PBEsol predicts that Sr<sub>3</sub>Ru<sub>2</sub>SnO<sub>9</sub> in Cmmm, no. 65 (+1.5% biaxial strain in the (001) plane) has a density of states within about 0.4 eV of the Fermi level of 0.382 states/eV per atom, a spin polarisation near the Fermi level of -11.68 % and a largest spin moment on one atom of 1.282 μB. PBEsol predicts that AgTaP<sub>2</sub> in R-3m, no. 166 (at 10 GPa) (remark: doubtful: the k-mesh, or the interpolation on it, may be too coarse) has a density of states within about 0.2 eV of the Fermi level of 0.337 states/eV per atom. Measurements on Si3N4 (amorphous) find a band gap of 5.0 eV (approximate value). PBEsol gives willemite-II Si<sub>3</sub>N<sub>4</sub> in I-43d, no. 220 a calculated band gap of 3.92 eV. LDA predicts that WMoSe2Te2 in P-6m2 (-2.25% biaxial strain in the (0001) plane, other dimensions held) has a calculated band gap of 0.36 eV.